formula; case; method; remark; result
a-Ga₂O₃; "Ga atom (bonded to 5 O; to 4 O without the defect; 2.70 Å from the defect) at interstitial H (charge -1; as a hydroxyl; nearest metals Ga at 2.5 Å, Ga at 2.5 Å, Ga at 2.7 Å, Ga at 2.9 Å and Ga at 3.1 Å)"; r²SCAN; "such values missed their lab check; a learned potential made the glass; metals trap two of the electrons"; "⁷¹Ga quadrupole coupling C_Q (eQV_zz/h) -19.0 MHz; electric field gradient asymmetry parameter 0.30"
indium gallium oxide (amorphous, 1 In per 5 Ga); "Ga atom (with a share of the trapped electrons; neighbours O at 1.89, 1.92 and 1.92 Å; H at 2.13 Å; nearest metal Ga at 2.39 Å; 1.44 Å from the defect) at an O vacancy holding one H (charge -1; as H on metal; the missing O was bonded to 1 In and 2 Ga; nearest metals Ga at 1.4 Å, Ga at 1.6 Å, In at 2.4 Å, Ga at 2.9 Å and Ga at 3.4 Å)"; r²SCAN; "such values missed their lab check; a learned potential made the glass; metals trap two of the electrons, and in HSE06 such forms are almost never as stable as charge +1"; "⁷¹Ga quadrupole coupling C_Q (eQV_zz/h) -27.6 MHz; electric field gradient asymmetry parameter 0.26"
amorphous In-Ga oxide (In:Ga = 1:2); "Ga atom (bonded to 4 O; to 5 O without the defect; 2.49 Å from the defect) at interstitial H (charge -1; as a hydroxyl; nearest metals Ga at 2.3 Å, Ga at 2.5 Å, Ga at 2.5 Å, Ga at 2.6 Å and In at 3.0 Å)"; LAK on r2SCAN geometries; "such values missed their lab check; a learned potential made the glass; metals trap two of the electrons, and in HSE06 such forms are almost never as stable as charge +1; includes a lasting rearrangement of the glass"; ⁷¹Ga quadrupole coupling C_Q (eQV_zz/h) 21.3 MHz
gallium zinc oxide (amorphous, 5 Ga per 1 Zn); Ga atom (bonded to 5 O at 1.88 to 2.04 Å), defect-free, quenched sample 5; r2SCAN with semicore states; "such values missed their lab check; a learned potential made the glass"; ⁷¹Ga quadrupole coupling C_Q (eQV_zz/h) 15.5 MHz
gallium zinc oxide (amorphous, 2 Ga per 1 Zn); "Ga atom (bonded to 4 O; 3.98 Å from the defect) at interstitial H (charge -1; as H on metal; nearest metals Zn at 1.6 Å, Ga at 1.8 Å, Ga at 2.9 Å, Zn at 3.1 Å and Zn at 3.2 Å)"; LAK on r2SCAN geometries; "such values missed their lab check; a learned potential made the glass; usually not the lowest form at this charge"; ⁷¹Ga quadrupole coupling C_Q (eQV_zz/h) -16.1 MHz
amorphous In-Ga-Zn oxide (In:Ga:Zn = 1:4:1); Ga atom (bonded to 5 O at 1.84 to 2.08 Å), defect-free, quenched sample 8; r2SCAN with semicore states; "such values missed their lab check; a learned potential made the glass"; ⁷¹Ga quadrupole coupling C_Q (eQV_zz/h) -18.9 MHz
amorphous In-Ga-Zn oxide (In:Ga:Zn = 2:3:1); "Ga atom (bonded to 5 O; 3.84 Å from the defect) at interstitial H (charge +1; as a hydroxyl; nearest metals Ga at 2.4 Å, Ga at 2.7 Å, Ga at 2.7 Å, Ga at 3.4 Å and In at 3.5 Å)"; LAK on r2SCAN geometries; "such values missed their lab check; a learned potential made the glass"; ⁷¹Ga quadrupole coupling C_Q (eQV_zz/h) -36.0 MHz
amorphous Ga-Zn oxide (Ga:Zn = 1:1); "Ga atom (with a share of the trapped electrons; neighbours O at 1.84, 1.97 and 2.02 Å; nearest metal Zn at 2.33 Å; 2.67 Å from the defect) at interstitial H (charge -1; as a hydroxyl; nearest metals Zn at 2.4 Å, Zn at 2.4 Å, Zn at 2.5 Å, Zn at 2.6 Å and Ga at 2.7 Å)"; HSE06 on r2SCAN geometries; "such values missed their lab check; a learned potential made the glass; metals trap two of the electrons; includes a lasting rearrangement of the glass"; "⁷¹Ga quadrupole coupling C_Q (eQV_zz/h) -33.7 MHz; electric field gradient asymmetry parameter 0.86"
amorphous In-Ga oxide (In:Ga = 1:1); Ga atom (bonded to 4 O at 1.83 to 1.88 Å) (the 3rd highest in coupling of 3 such), defect-free, quenched sample 8; r2SCAN with semicore states; "such values missed their lab check; a learned potential made the glass"; ⁷¹Ga quadrupole coupling C_Q (eQV_zz/h) -19.4 MHz
amorphous In-Ga-Zn oxide (In:Ga:Zn = 3:2:1); "Ga atom (bonded to 4 O; 3.65 Å from the defect) at interstitial H (charge -1; as a hydroxyl; nearest metals Ga at 2.5 Å, In at 2.7 Å, In at 2.9 Å, In at 2.9 Å and In at 3.0 Å)"; HSE06 on r2SCAN geometries; "such values missed their lab check; a learned potential made the glass; it may ionize in a larger cell; metals trap two of the electrons, and in HSE06 such forms are almost never as stable as charge +1; includes a lasting rearrangement of the glass"; ⁷¹Ga quadrupole coupling C_Q (eQV_zz/h) -14.3 MHz